GeSSe (No. 156); PET-MAD-S 1.6+D3(BJ) (machine-learned potential); bulk elastic modulus: 39 GPa